Relaxed structures from a DFT study of interstitial Pt in Ga3AlAs4 (P-43m)

They can include metastable forms and reference structures, such as a clean host or a free molecule. Learned potentials proposed many of the starting structures, and made any amorphous part.

A periodic cell (Al6As24Ga18Pt), relaxed in r2SCAN with forces of up to 0.14 eV/Å left:
49
Lattice="-5.6712 -5.6712 5.6712 -5.6712 5.6712 5.6712 -5.6712 0 -11.3425" pbc="T T T"
Ga -8.487 -0.054 -8.523
As -9.911 -1.436 -7.09
As -7.028 1.353 -7.146
As -9.893 4.221 -7.114
Ga -8.518 2.69 -5.769
Ga -8.491 -2.858 -5.689
Al -5.643 -0.044 -5.689
Al -11.301 5.633 -5.696
As -9.931 -4.253 -4.285
As -7.086 -1.422 -4.283
As -9.94 1.373 -4.273
As -4.218 1.362 -4.291
Ga -11.318 -2.832 -2.86
Ga -5.665 -2.816 -2.86
Ga -8.519 -0.04 -2.873
Ga -2.823 -0.05 -2.864
Ga -5.66 2.71 -2.855
Ga -11.332 2.827 -2.871
As -12.755 1.422 -1.46
As -9.912 4.236 -1.453
As -9.913 -1.433 -1.435
As -4.235 -1.43 -1.427
As -7.073 1.35 -1.448
Al -11.349 0.008 -0.066
Ga -8.412 2.854 -0.098
Ga -8.486 -2.847 -0.014
Al -5.632 -0.022 -0.007
As -12.908 -1.429 1.297
As -9.898 1.543 1.337
As -7.043 -1.435 1.4
As -4.23 1.375 1.425
As -7.057 4.247 1.389
Pt -10.732 -0.649 2.279
Ga -5.625 -2.843 2.81
Ga -14.195 0 2.796
Ga -5.642 2.838 2.799
Ga -8.401 -0.013 2.85
As -7.02 -4.323 4.189
As -12.732 1.394 4.215
As -7.049 1.435 4.243
As -9.824 -1.509 4.436
Ga -8.377 -2.994 5.699
Al -11.307 -0.01 5.652
Al -5.676 -0.032 5.651
Ga -8.497 2.818 5.655
As -7.077 -1.44 7.078
As -9.902 1.402 7.071
As -7.068 4.238 7.052
Ga -8.492 -0.017 8.485

A periodic cell (Al6As24Ga18Pt, charge +1, atomic moments summing to 0.6 μB), relaxed in r2SCAN with forces of up to 0.16 eV/Å left:
49
Lattice="-5.6712 -5.6712 5.6712 -5.6712 5.6712 5.6712 -5.6712 0 -11.3425" pbc="T T T"
As -9.897 -1.435 -7.099
As -7.038 1.367 -7.14
Ga -8.547 2.699 -5.804
Ga -8.489 -2.857 -5.69
Al -5.66 -0.037 -5.675
Al -11.31 5.632 -5.69
As -9.944 -4.24 -4.287
As -12.74 -1.421 -4.27
As -7.076 -1.439 -4.282
As -4.175 1.333 -4.295
As -9.929 1.38 -4.275
Ga -11.336 -2.829 -2.867
Ga -2.794 -0.067 -2.851
Ga -8.492 -0.034 -2.899
Ga -11.333 2.815 -2.871
Ga -5.669 -2.811 -2.829
Ga -5.497 2.632 -2.743
As -9.876 -1.447 -1.476
As -12.765 1.402 -1.459
As -4.226 -1.431 -1.419
As -7.072 1.355 -1.443
As -9.941 4.214 -1.416
Al -11.233 0.06 -0.15
Ga -8.407 2.856 -0.084
Ga -8.479 -2.838 -0.007
Al -5.628 -0.026 -0.002
As -13.04 -1.423 1.364
As -7.039 -1.441 1.404
As -4.219 1.387 1.405
As -9.872 1.518 1.407
As -7.042 4.23 1.395
Pt -10.923 -0.73 2.135
Ga -5.625 -2.848 2.825
Ga -8.407 -0.014 2.816
Ga -2.809 -0.047 2.808
Ga -5.638 2.813 2.797
Ga -14.273 0.046 2.865
As -7.027 -4.311 4.205
As -12.744 1.401 4.235
As -7.047 1.418 4.235
As -9.818 -1.43 4.376
Al -5.659 -0.029 5.641
Ga -8.479 2.814 5.647
Ga -8.377 -2.955 5.693
Al -11.32 0.008 5.676
As -9.898 1.419 7.072
As -7.064 4.228 7.057
Ga -8.504 -0.023 8.469
As -9.908 -1.441 9.882

A periodic cell (Al6As24Ga18Pt, charge +3, atomic moments summing to 0.6 μB), relaxed in r2SCAN:
49
Lattice="-5.6712 -5.6712 5.6712 -5.6712 5.6712 5.6712 -5.6712 0 -11.3425" pbc="T T T"
As -9.894 -1.438 -7.109
As -7.03 1.373 -7.149
Ga -8.517 2.711 -5.814
Ga -8.502 -2.865 -5.693
Al -5.67 -0.039 -5.68
Al -11.326 5.619 -5.685
As -9.954 -4.25 -4.296
As -7.082 -1.445 -4.297
As -4.162 1.326 -4.313
As -9.91 1.405 -4.274
Ga -11.345 -2.835 -2.885
Ga -8.483 -0.038 -2.921
Ga -11.344 2.805 -2.878
Ga -5.709 -2.785 -2.798
Ga -2.798 -0.075 -2.845
Ga -5.478 2.587 -2.772
As -9.863 -1.459 -1.501
As -7.072 1.345 -1.453
As -12.779 1.391 -1.455
As -4.222 -1.432 -1.416
As -9.961 4.193 -1.413
Al -11.19 0.054 -0.207
Ga -8.377 2.874 -0.123
Ga -8.488 -2.828 -0.009
Al -5.616 -0.025 -0.008
As -7.024 -1.457 1.382
As -13.019 -1.377 1.421
As -4.221 1.393 1.399
As -7.05 4.203 1.421
As -9.904 1.521 1.452
Pt -10.91 -0.671 2.174
Ga -5.622 -2.851 2.827
Ga -8.337 -0.038 2.801
Ga -2.809 -0.048 2.807
Ga -5.622 2.795 2.807
Ga -14.309 0.079 2.904
As -7.023 -4.316 4.193
As -12.765 1.412 4.255
As -7.056 1.423 4.252
As -9.872 -1.397 4.36
Al -5.632 -0.026 5.634
Ga -8.346 -2.982 5.706
Al -11.364 0.031 5.71
Ga -8.5 2.806 5.66
As -7.064 -1.399 7.056
As -9.902 1.411 7.082
As -7.075 4.216 7.061
Ga -8.51 -0.036 8.466
As -9.905 -1.435 9.892

A periodic cell (Al6As24Ga18Pt, charge +2), relaxed in r2SCAN:
49
Lattice="-5.6712 -5.6712 5.6712 -5.6712 5.6712 5.6712 -5.6712 0 -11.3425" pbc="T T T"
As -7.154 1.4 -7.148
Ga -8.525 -2.822 -5.765
Al -5.795 0.051 -5.678
Ga -8.571 2.8 -5.731
As -10.018 -4.212 -4.398
As -7.145 -1.447 -4.259
As -9.944 1.387 -4.285
As -4.305 1.39 -4.177
Ga -11.383 -2.872 -2.863
Ga -11.423 2.788 -2.948
Ga -14.171 -0.059 -2.829
Ga -2.845 -0.054 -2.806
Ga -8.555 -0.012 -2.849
Ga -5.752 2.856 -2.762
As -9.974 -1.435 -1.468
As -4.283 -1.476 -1.413
As -12.778 1.393 -1.434
As -7.131 1.358 -1.421
As -6.877 -4.078 -1.199
As -10.122 3.982 -1.208
Pt -8.961 -5.273 -0.876
Ga -8.612 -2.753 0.035
Al -5.706 -0.056 -0.017
Al -11.35 -0.013 -0.044
Ga -8.494 2.699 0.099
As -12.756 -1.477 1.346
As -1.468 -1.423 1.376
As -4.307 1.373 1.391
As -7.103 -1.446 1.461
As -9.936 1.295 1.456
As -7.117 4.199 1.45
Ga -14.243 0.004 2.479
Ga -11.319 2.834 2.728
Ga -5.689 -2.895 2.842
Ga -2.897 -0.026 2.796
Ga -5.696 2.773 2.845
Ga -8.528 -0.068 2.91
As -7.139 -4.273 4.242
As -4.3 -1.421 4.217
As -4.289 4.225 4.229
As -9.961 -1.455 4.293
As -7.114 1.373 4.267
Al -5.73 5.629 5.598
Ga -8.541 -2.884 5.687
Al -5.705 -0.04 5.668
Ga -8.532 2.775 5.671
Al -11.3 -0.061 5.785
As -7.115 -1.456 7.073
As -9.901 1.389 7.145

A periodic cell (Al6As24Ga18Pt, charge +2), relaxed in r2SCAN with forces of up to 0.12 eV/Å left:
49
Lattice="-5.6712 -5.6712 5.6712 -5.6712 5.6712 5.6712 -5.6712 0 -11.3425" pbc="T T T"
As -7.152 1.397 -7.092
Ga -8.521 -2.844 -5.807
Al -5.644 0.025 -5.742
Ga -8.55 2.882 -5.706
As -9.795 -4.401 -4.357
As -4.262 1.39 -4.262
As -9.957 1.465 -4.306
As -7 -1.426 -4.237
Pt -9.339 -2.212 -3.28
Ga -11.634 -2.941 -3.022
Ga -8.449 0.189 -2.924
Ga -11.329 2.878 -2.87
Ga -2.835 -0.022 -2.844
As -12.723 1.423 -1.478
As -4.222 -1.419 -1.398
As -7.047 1.444 -1.389
As -9.913 4.238 -1.428
As -9.712 -1.23 -1.157
Al -5.661 -0.033 0.013
Al -0.131 0.003 -0.045
Ga -8.516 2.838 0.015
Ga -8.403 -2.885 0.095
Al -11.418 0.068 0.059
As -12.751 -1.465 1.399
As -1.447 -1.412 1.424
As -9.898 1.411 1.432
As -4.284 1.426 1.407
As -7.091 4.249 1.414
As -7.046 -1.421 1.468
Ga -5.654 -2.863 2.838
Ga -11.31 -2.843 2.803
Ga -2.889 -0.008 2.802
Ga -5.698 2.835 2.836
Ga -14.107 -0.067 2.869
Ga -8.486 -0.012 2.85
Ga -11.277 2.819 2.889
As -7.137 -4.222 4.226
As -9.957 -1.405 4.216
As -4.288 -1.411 4.232
As -12.734 1.408 4.261
As -7.089 1.413 4.259
Ga -8.6 -2.841 5.615
Al -11.34 -0.018 5.676
Al -5.686 -0.016 5.671
Ga -8.496 2.818 5.676
As -7.216 -1.386 7.009
As -9.935 1.422 7.073
Ga -8.562 0.026 8.508
As -9.961 -1.38 9.918

A periodic cell (Al6As24Ga18Pt, charge +1, atomic moments summing to 0.6 μB), relaxed in r2SCAN with forces of up to 0.17 eV/Å left:
49
Lattice="-5.6712 -5.6712 5.6712 -5.6712 5.6712 5.6712 -5.6712 0 -11.3425" pbc="T T T"
As -7.092 1.365 -7.105
Ga -8.425 -2.701 -5.734
Al -11.337 -0.021 -5.653
Al -5.657 0.028 -5.654
Ga -8.515 2.771 -5.706
As -10.189 -4.089 -4.362
As -12.752 -1.438 -4.252
As -9.901 1.382 -4.257
As -7.029 -1.397 -4.232
Ga -2.851 -0.034 -2.854
Ga -11.255 2.869 -2.882
Ga -8.465 0.004 -2.841
Ga -11.384 -2.749 -2.704
Ga -5.573 2.81 -2.703
As -12.719 1.403 -1.507
As -15.574 -1.428 -1.417
As -9.86 -1.393 -1.394
As -4.251 -1.437 -1.418
As -7.075 1.402 -1.392
As -9.92 4.224 -1.357
Ga -8.488 -2.832 0.047
Al -11.266 0.011 0.024
Al -5.651 -0.024 0.006
Ga -8.466 2.808 0.044
Pt -13.745 0.6 0.759
As -12.637 -1.587 1.347
As -9.918 -4.245 1.43
As -7.057 -1.423 1.44
As -4.247 1.402 1.408
As -7.066 4.238 1.437
As -9.878 1.401 1.455
Ga -5.673 -2.873 2.839
Ga -2.828 -0.022 2.79
Ga -11.327 2.798 2.842
Ga -5.646 2.816 2.845
Ga -8.456 -0.008 2.857
Ga -14.028 -0.139 3.038
As -7.119 -4.281 4.217
As -4.268 -1.409 4.224
As -9.867 -1.387 4.311
As -12.704 1.426 4.339
As -7.055 1.405 4.271
Al -5.721 5.635 5.615
Ga -8.482 -2.872 5.68
Al -11.312 -0.01 5.727
Ga -8.501 2.81 5.653
As -9.907 1.422 7.098
As -7.084 4.218 7.08
Ga -8.515 -0.021 8.473

A periodic cell (Al6As24Ga18Pt, charge +1, atomic moments summing to 0.6 μB), relaxed in r2SCAN with forces of up to 0.19 eV/Å left:
49
Lattice="-5.6712 -5.6712 5.6712 -5.6712 5.6712 5.6712 -5.6712 0 -11.3425" pbc="T T T"
As -7.068 -1.397 -9.913
Ga -8.482 0.004 -8.489
As -9.919 -1.388 -7.085
As -7.075 1.452 -7.084
Al -11.334 -5.666 -5.672
Ga -8.52 -2.816 -5.699
Al -11.33 0.017 -5.67
Al -5.662 0.053 -5.659
Ga -8.517 2.848 -5.692
As -9.925 -4.217 -4.286
As -7.094 -1.402 -4.291
As -9.931 1.448 -4.263
Ga -11.388 -2.828 -2.908
Ga -8.502 0.029 -2.904
Ga -5.745 -2.715 -2.761
Ga -2.832 0.031 -2.802
Ga -11.323 2.858 -2.823
As -6.909 1.382 -1.52
As -12.794 1.453 -1.456
As -9.927 4.353 -1.453
As -7.082 -4.238 -1.396
As -9.922 -1.488 -1.414
As -4.216 -1.406 -1.387
Pt -9.105 0.809 -0.379
Ga -8.329 3.08 -0.154
Al -11.453 -0.017 -0.079
Ga -8.487 -2.852 0.038
Al -5.626 -0.002 0.041
As -9.913 -4.239 1.444
As -12.799 -1.386 1.416
As -7.083 -1.403 1.439
As -4.232 1.415 1.453
As -7.047 4.303 1.459
As -10.094 1.267 1.724
Ga -5.66 -2.817 2.847
Ga -11.279 -2.705 2.767
Ga -14.181 0.089 2.814
Ga -5.645 2.835 2.847
Ga -8.453 -0.051 2.958
As -7.067 -4.242 4.266
As -9.911 -1.44 4.331
As -7.06 1.445 4.279
Ga -8.491 -2.873 5.703
Al -11.314 0.039 5.684
Ga -8.476 2.847 5.696
As -7.106 -1.379 7.07
As -9.917 1.453 7.088
Ga -8.528 0.021 8.489
As -9.92 -1.396 9.918

A periodic cell (Al12As48Ga36Pt, charge +1, atomic moments summing to 0.6 μB), relaxed in r2SCAN with forces of up to 0.14 eV/Å left:
97
Lattice="5.6712 11.3425 5.6712 5.6712 5.6712 -11.3425 -5.6712 11.3425 -5.6712" pbc="T T T"
As 1.103 18.577 -15.689
Ga 2.941 16.87 -13.975
As 4.254 12.751 -12.754
As 1.364 15.554 -12.742
As 4.289 18.428 -12.693
Al 5.663 11.333 -11.325
Ga 2.844 14.169 -11.335
Al -0.005 17.019 -11.329
Al 5.696 17.006 -11.298
Ga 2.84 19.834 -11.303
As 4.223 9.942 -9.919
As 1.404 12.764 -9.933
As -1.422 15.588 -9.921
As 4.254 15.589 -9.922
As 1.41 18.419 -9.916
As 4.256 21.265 -9.914
Ga 2.811 11.352 -8.505
Ga 0.085 14.246 -8.526
Ga 5.666 14.16 -8.504
Ga 2.855 17.017 -8.506
Ga 5.683 19.851 -8.497
Ga 2.832 22.68 -8.508
Ga 5.653 25.492 -8.549
Ga 5.61 8.622 -8.388
As -1.386 12.731 -7.193
As 4.242 7.082 -7.072
As 1.407 9.912 -7.107
As 4.255 12.743 -7.092
As 1.451 15.613 -7.064
As 7.08 15.586 -7.102
As 4.269 18.428 -7.091
As 1.414 21.262 -7.1
As 7.097 21.277 -7.081
As 4.251 24.102 -7.097
As 7.125 9.955 -7.046
Ga -2.752 14.331 -5.774
Ga 2.828 8.514 -5.67
Al 0.034 11.32 -5.669
Al 5.67 11.347 -5.652
Ga 2.859 14.159 -5.666
Ga 8.489 14.16 -5.68
Al 0.022 17.034 -5.668
Al 5.674 16.997 -5.679
Al 11.263 16.973 -5.74
Ga 2.837 19.838 -5.691
Ga 8.504 19.835 -5.671
Al 5.663 22.684 -5.681
Pt -2.44 12.003 -4.901
As 1.425 7.081 -4.264
As -1.361 9.771 -4.285
As 4.251 9.921 -4.257
As 1.431 12.746 -4.264
As 4.263 15.585 -4.261
As 9.899 15.585 -4.265
As 1.43 18.437 -4.26
As 7.081 18.424 -4.268
As 4.253 21.254 -4.283
As 7.081 12.763 -4.247
As -1.392 15.638 -4.244
Ga 2.849 5.68 -2.85
Ga -0.012 14.138 -2.857
Ga 2.829 16.981 -2.855
Ga 5.659 19.834 -2.85
Ga 2.818 22.659 -2.892
Ga 5.666 8.502 -2.837
Ga 2.858 11.347 -2.838
Ga 5.677 14.18 -2.827
Ga 8.504 17.02 -2.846
Ga 0.008 19.841 -2.839
Ga 0.1 8.464 -2.741
As 1.379 4.268 -1.46
As 4.259 7.081 -1.418
As 1.454 9.948 -1.387
As 4.26 12.762 -1.418
As 1.399 15.576 -1.441
As 7.096 15.609 -1.418
As -1.411 18.433 -1.415
As 4.253 18.395 -1.448
As 1.422 21.265 -1.427
Ga 2.854 8.491 0.013
Al 5.662 11.325 -0.016
Ga 2.83 14.174 -0.015
Ga 8.506 14.174 -0.012
Al -0.012 16.983 -0.017
Al 5.668 17.007 -0.003
Ga 2.819 19.782 -0.039
As 1.412 7.085 1.41
As 4.259 9.917 1.416
As 1.424 12.771 1.421
As 7.076 12.752 1.384
As 4.247 15.597 1.403
As 1.403 18.4 1.396
Ga 2.84 5.693 2.838
Ga 2.817 11.326 2.815
Ga 5.654 14.149 2.804
Ga 2.836 17.006 2.829
As 4.216 12.755 4.212

A periodic cell (Al6As24Ga18Pt), relaxed in r2SCAN with forces of up to 0.17 eV/Å left:
49
Lattice="-5.6712 -5.6712 5.6712 -5.6712 5.6712 5.6712 -5.6712 0 -11.3425" pbc="T T T"
Ga -8.564 0.048 -8.418
As -7.056 1.408 -7.081
Ga -8.538 -2.85 -5.656
Ga -8.426 2.811 -5.663
Al -5.673 -0.015 -5.631
Pt -10.776 3.395 -4.98
As -9.941 -4.258 -4.25
As -7.093 -1.454 -4.248
As -9.847 1.195 -4.217
As -4.257 1.407 -4.233
Ga -11.331 -2.837 -2.842
Ga -2.859 -0.03 -2.83
Ga -8.417 -0.065 -2.73
Ga -11.366 2.797 -2.688
As -9.922 -1.447 -1.392
As -4.302 -1.443 -1.446
As -12.78 1.379 -1.373
As -7.064 1.431 -1.377
As -9.923 4.247 -1.362
Ga -8.508 -2.87 0.012
Al -11.326 -0.022 0.022
Al -5.674 -0.03 0.011
Ga -8.527 2.815 0.032
As -12.735 -1.431 1.44
As -7.098 -1.44 1.419
As -1.621 -1.352 1.406
As -9.922 1.386 1.441
As -4.272 1.395 1.42
As -7.117 4.243 1.408
Ga -5.686 -2.866 2.818
Ga -14.209 -0.036 2.825
Ga -11.367 2.79 2.824
Ga -5.691 2.835 2.799
Ga -11.319 -2.835 2.855
Ga -8.487 -0.019 2.861
As -7.11 -4.265 4.232
As -12.782 1.382 4.248
As -4.279 -1.459 4.251
As -9.916 -1.43 4.275
As -7.082 1.424 4.27
Al -5.703 -5.637 5.652
Ga -8.515 -2.874 5.675
Al -11.364 -0.028 5.664
Al -5.673 -0.042 5.67
Ga -8.576 2.826 5.651
As -7.09 -1.449 7.077
As -9.949 1.391 7.071
Ga -8.452 0.034 8.452
As -9.909 -1.392 9.791

A periodic cell (Al6As24Ga18Pt), relaxed in r2SCAN with forces of up to 0.12 eV/Å left:
49
Lattice="-5.6712 -5.6712 5.6712 -5.6712 5.6712 5.6712 -5.6712 0 -11.3425" pbc="T T T"
As -9.785 -1.403 -7.078
As -7.099 1.386 -7.079
Al -5.7 -0.037 -5.67
Ga -8.513 2.813 -5.68
Ga -8.478 -2.866 -5.64
Al -11.313 0.054 -5.624
As -9.958 -4.266 -4.257
As -4.308 1.422 -4.287
As -7.075 -1.453 -4.224
As -9.905 1.42 -4.218
As -12.758 4.22 -4.238
As -12.788 -1.407 -4.102
Ga -2.945 -0.051 -2.923
Ga -5.728 2.823 -2.858
Ga -11.344 -2.862 -2.794
Ga -8.51 -0.043 -2.831
Ga -11.354 2.81 -2.806
As -9.933 -1.432 -1.407
As -4.287 -1.444 -1.421
As -12.757 1.389 -1.394
As -7.108 1.394 -1.433
As -9.94 4.23 -1.401
Ga -8.531 -2.858 -0.025
Al -11.341 -0.024 0.018
Al -5.706 -0.024 -0.024
Ga -8.529 2.787 -0.005
As -12.792 -1.424 1.402
As -7.12 -1.443 1.374
As -9.917 1.372 1.441
As -4.322 1.386 1.438
As -7.124 4.226 1.396
Ga -5.677 -2.899 2.72
Ga -14.217 -0.022 2.827
Ga -2.821 0.027 2.783
Ga -11.347 2.782 2.848
Ga -5.717 2.843 2.845
Ga -8.481 -0.056 2.881
As -7.166 -4.456 4.222
As -9.999 -1.44 4.235
As -12.793 1.388 4.246
As -7.091 1.427 4.274
As -4.274 4.223 4.264
Pt -6.429 -2.127 4.933
Ga -8.655 -2.898 5.677
Al -11.392 -0.026 5.655
Ga -8.508 2.848 5.658
Al -5.685 5.624 5.683
As -9.924 1.386 7.043
Ga -8.575 0.033 8.552

A periodic cell (Al6As24Ga18Pt, charge -1, atomic moments summing to 0.6 μB), relaxed in r2SCAN:
49
Lattice="-5.6712 -5.6712 5.6712 -5.6712 5.6712 5.6712 -5.6712 0 -11.3425" pbc="T T T"
Ga -8.532 -0.056 -8.446
As -9.954 -1.429 -6.991
As -7.108 1.317 -6.997
Ga -8.556 2.784 -5.664
Ga -8.509 -2.863 -5.616
Al -5.66 -0.101 -5.641
Al -11.33 5.635 -5.622
As -4.209 1.3 -4.281
As -9.87 -4.335 -4.198
As -7.088 -1.467 -4.198
As -9.96 1.362 -4.232
As -12.745 4.24 -4.19
As -12.654 -1.536 -4.055
Ga -5.812 2.572 -2.985
Ga -8.57 -0.083 -2.81
Ga -2.787 -0.06 -2.81
Ga -14.108 -0.012 -2.778
Ga -11.323 2.795 -2.801
Ga -11.271 -3.025 -2.692
As -15.58 -1.406 -1.399
As -4.234 -1.441 -1.395
As -7.142 1.301 -1.392
As -9.898 4.193 -1.394
As -9.911 -1.512 -1.334
As -12.725 1.412 -1.339
Al -5.65 -0.036 0.031
Ga -8.474 2.797 0.029
Ga -8.442 -2.887 0.053
Al -11.319 -0.049 0.054
As -12.785 -1.495 1.4
As -4.218 1.385 1.432
As -7.033 4.277 1.368
As -7.063 -1.431 1.468
As -9.9 1.389 1.459
Ga -5.591 2.907 2.758
Ga -5.659 -2.836 2.902
Ga -14.114 -0.066 2.894
Ga -8.518 -0.058 2.884
Ga -11.33 2.796 2.872
As -10.12 -1.649 4.074
As -6.991 1.526 4.208
As -7.061 -4.3 4.287
As -12.69 1.365 4.302
Pt -8.39 -0.373 5.415
Al -11.159 -0.066 5.631
Ga -8.501 -2.875 5.662
Al -5.788 -0.03 5.724
Ga -8.458 2.828 5.692
As -9.88 1.424 7.155

A periodic cell (Al6As24Ga18Pt, charge +2), relaxed in r2SCAN:
49
Lattice="-5.6712 -5.6712 5.6712 -5.6712 5.6712 5.6712 -5.6712 0 -11.3425" pbc="T T T"
As -7.123 -1.459 -9.853
As -7.158 1.41 -7.015
Ga -8.773 -2.83 -5.668
Al -5.683 -0.028 -5.679
Ga -8.588 2.874 -5.658
Al -11.368 0.03 -5.624
As -7.08 -1.526 -4.253
As -10.186 -4.245 -4.218
As -9.931 1.417 -4.194
Ga -2.806 0.03 -2.891
Ga -11.5 -2.804 -2.772
Ga -8.495 -0.035 -2.826
Ga -11.343 2.829 -2.758
As -9.928 -1.452 -1.468
As -7.01 1.409 -1.497
As -4.146 -1.372 -1.398
As -12.827 1.415 -1.31
As -9.921 4.207 -1.35
Ga -8.496 -2.838 -0.08
Ga -8.343 2.851 -0.052
Al -11.158 0.002 -0.009
Al -5.636 0.005 -0.026
Al -0.127 -0.044 0.001
As -7.046 -1.455 1.346
As -9.911 -4.255 1.352
As -12.76 -1.332 1.414
Pt -12.741 1.388 1.404
As -9.682 1.411 1.374
As -4.252 1.42 1.416
As -7.027 4.296 1.379
Ga -5.694 -2.855 2.813
Ga -11.254 -2.797 2.813
Ga -14.412 -0.007 2.835
Ga -8.383 -0.048 2.83
Ga -5.67 2.834 2.818
Ga -11.066 2.85 2.83
Ga -2.864 0.007 2.854
As -12.697 1.424 4.135
As -7.113 -4.239 4.24
As -9.849 -1.413 4.222
As -4.346 -1.372 4.234
As -7.059 1.428 4.259
As -4.333 4.256 4.286
Al -11.27 -0.022 5.607
Ga -8.508 -2.836 5.683
Ga -8.479 2.809 5.692
As -7.142 -1.377 7.12
As -9.929 1.428 7.087
Ga -8.599 -0.04 8.549

A periodic cell (Al6As24Ga18Pt, charge -1, atomic moments summing to 0.6 μB), relaxed in r2SCAN with forces of up to 0.15 eV/Å left:
49
Lattice="-5.6712 -5.6712 5.6712 -5.6712 5.6712 5.6712 -5.6712 0 -11.3425" pbc="T T T"
Ga -8.445 -0.041 -8.513
As -9.885 -1.433 -7.088
As -7.091 1.385 -7.04
Al -11.304 -0.021 -5.667
Al -5.637 -0.019 -5.655
Ga -8.506 -2.849 -5.626
Ga -8.476 2.837 -5.635
As -7.061 -1.424 -4.235
As -9.895 1.392 -4.25
As -4.177 1.351 -4.231
As -10.097 -4.048 -4.04
Ga -11.235 2.958 -2.933
Ga -14.166 0.045 -2.81
Ga -8.501 -0.032 -2.816
Ga -2.746 -0.041 -2.812
Ga -5.563 2.691 -2.721
Ga -11.478 -2.635 -2.62
As -12.643 1.517 -1.541
As -4.204 -1.43 -1.403
As -7.081 1.35 -1.36
As -9.861 4.288 -1.421
As -9.918 -1.343 -1.294
Ga -8.49 -2.858 0.015
Al -11.458 0.026 0.046
Al -5.636 -0.045 0.022
Al -16.831 0.075 0.037
Ga -8.505 2.811 0.003
Pt -14.114 0.279 0.231
As -7.077 -1.432 1.432
As -9.946 1.409 1.423
As -4.201 1.362 1.406
As -7.047 4.204 1.404
As -12.65 -1.566 1.526
Ga -5.661 -2.833 2.846
Ga -14.156 0.044 2.8
Ga -8.518 -0.016 2.829
Ga -5.654 2.749 2.805
Ga -11.305 2.84 2.858
As -4.24 4.203 4.223
As -7.01 -4.279 4.278
As -9.875 -1.452 4.296
As -12.724 1.415 4.26
As -7.079 1.368 4.257
Ga -8.444 -2.874 5.691
Al -11.316 -0.014 5.676
Ga -8.459 2.819 5.675
As -7.018 4.306 7.005
As -7.102 -1.373 7.098
As -9.922 1.434 7.088

A periodic cell (Al6As24Ga18Pt, charge -1, atomic moments summing to 0.4 μB), relaxed in r2SCAN:
49
Lattice="-5.6712 -5.6712 5.6712 -5.6712 5.6712 5.6712 -5.6712 0 -11.3425" pbc="T T T"
As -7.098 1.407 -7.112
Ga -8.556 -2.7 -5.704
Al -5.663 0.047 -5.675
Ga -8.511 2.778 -5.68
As -7.097 -1.328 -4.267
As -10.095 -4.254 -4.229
As -9.931 1.409 -4.249
Ga -11.34 2.867 -2.886
Ga -11.375 -2.791 -2.807
Ga -8.489 0.05 -2.815
Ga -2.857 -0.043 -2.834
Ga -5.627 2.804 -2.803
As -4.323 -1.472 -1.484
As -12.705 1.393 -1.545
As -15.578 -1.416 -1.409
As -9.876 -1.439 -1.432
As -7.064 1.423 -1.386
As -9.948 4.208 -1.377
As -7.093 -4.27 -1.337
Ga -8.484 -2.827 0.034
Al -11.259 -0.029 -0.025
Al -5.643 -0.027 -0.012
Al -0.037 -0.012 -0.031
Ga -8.472 2.823 0.031
Pt -13.289 0.949 0.912
As -9.897 -4.255 1.418
As -12.722 -1.556 1.401
As -7.071 -1.4 1.429
As -1.449 -1.422 1.37
As -9.858 1.379 1.414
As -4.248 1.418 1.394
As -7.068 4.255 1.431
Ga -11.467 2.705 2.707
Ga -5.687 -2.85 2.812
Ga -2.827 0.004 2.791
Ga -5.647 2.843 2.839
Ga -8.462 0.002 2.867
Ga -14.214 -0.026 2.959
As -7.104 -4.273 4.217
As -4.296 -1.381 4.2
As -9.904 -1.41 4.264
As -7.069 1.434 4.269
Ga -8.545 2.852 5.631
Ga -8.489 -2.847 5.651
Al -11.318 -0.011 5.699
Al -5.683 0.007 5.681
As -7.102 -1.419 7.066
As -9.921 1.423 7.08
Ga -8.516 -0.009 8.475
